First-principles data

InTa3(110) in P4/mmm (7.2 Å film) was studied in r²SCAN, where its electronic density of states near the Fermi level (within about 0.2 eV) equals 0.856 states/eV per atom.
The (001) surface of WPtAu in P4/nmm (12.3 Å film) was studied in HSE06, where its electronic density of states near the Fermi level (within about 0.2 eV) equals 0.277 states/eV per atom.
The (11-20) surface of YbAl2Si2 in P-3m1 (16.5 Å film) was studied in MS-PBEl (remark: doubtful), where its electronic density of states near the Fermi level (within about 0.2 eV) equals 0.059 states/eV per atom.
Within PBEsol, a slab cut parallel to the (100) plane of CoFeSrSi2 (about 12 Å thick, with Eu for the outermost Sr) is found to have an electronic density of states near the Fermi level (within about 0.2 eV) of 0.888 states/eV per atom, a spin polarisation near the Fermi level of 16.52 % and a max. atomic spin moment ms of 6.731 μ_B.
Within r²SCAN, Al12Co(001) in Im-3 (11.1 Å film) (remark: doubtful: the k-mesh, or the interpolation on it, may be too coarse) is found to have an electronic density of states near the Fermi level (within about 0.2 eV) of 0.383 states/eV per atom.
Ga4Au2Sr3 in C2/m was studied in r²SCAN, where its electronic density of states near the Fermi level (within about 0.2 eV) equals 0.472 states/eV per atom.
Within LDA, HfTi2Si2 in P4/mbm is found to have an electronic density of states near the Fermi level (within about 0.2 eV) of 0.788 states/eV per atom.
Within PBEsol, Zn3Pd8P2(010) in Cmmm (12.7 Å film) is found to have an electronic density of states near the Fermi level (within about 0.2 eV) of 0.263 states/eV per atom.
A slab cut parallel to the (10-11) plane of MgB2 (about 11 Å thick, with Al for the outermost Mg) was studied in r²SCAN, where its electronic density of states near the Fermi level (within about 0.2 eV) equals 0.219 states/eV per atom.
CoMoVTi(110) in F-43m (10.5 Å film) was studied in HISS, where its electronic density of states near the Fermi level (within about 0.2 eV) equals 0.451 states/eV per atom.
Within TASK, Au2Nb(10-10) in P6/mmm (8.0 Å film) is found to have an electronic density of states near the Fermi level (within about 0.2 eV) of 0.736 states/eV per atom.
Within r²SCAN, a slab cut parallel to the (001) plane of Al8Rh2Fe (about 11 Å thick (on the ordered crystal's own axes), with Ga for the outermost Al) is found to have an electronic density of states near the Fermi level (within about 0.2 eV) of 0.273 states/eV per atom and a max. atomic spin moment ms of 1.637 μ_B.
Within PBEsol, GaV5Ge2(101) in I4/mcm (10.6 Å film) is found to have an electronic density of states near the Fermi level (within about 0.2 eV) of 0.877 states/eV per atom.
InIr2U2 in P4/mbm was studied in TM, where its electronic density of states near the Fermi level (within about 0.2 eV) equals 1.700 states/eV per atom, its spin polarisation near the Fermi level equals 41.08 % and its max. atomic spin moment ms equals 1.369 μ_B.
Within PBEsol, Pd5Zr3(110) in P4/mmm (12.2 Å film) is found to have an electronic density of states near the Fermi level (within about 0.2 eV) of 0.658 states/eV per atom.
Within r²SCAN, Cs2KNiF6 in Fm-3m (remark: doubtful: the run may have ended in a false, metastable or unconverged electronic or spin state) is found to have an electronic density of states near the Fermi level (within about 0.2 eV) of 0.917 states/eV per atom, a spin polarisation near the Fermi level of -77.75 % and a max. atomic spin moment ms of 2.183 μ_B.